First-principles data

| crystal | symmetry | case | theory | remark | axial ⁹¹Zr hyperfine coupling b (A∥ = a + 2b) [MHz] |
|---|---|---|---|---|---|
| HfO₄Zr | Pc, monoclinic | Sr replacing Hf (SrHf), polar orthorhombic phase, Hf and Zr in alternate (001) planes, charge -1, spin 1/2, about C1 symmetry, nucleus: Zr with 7 O at 2.01 to 2.35 Å, 2.1 Å from the atom with the most spin | PBEsol on HSE06 geometries | this charge is never the stable one; the isotropic part lacks core polarization | 0.62 |
| monoclinic ZrO2 | P21/c | Ge on Zr's site next to Mg on Zr's site, charge -1, spin 1/2, about C1 symmetry, nucleus: Zr with 7 O at 2.04 to 2.29 Å, 6.69 Å from the atom with the most spin | HSE06 | this charge is never the stable one; the isotropic part lacks core polarization | -0.22 |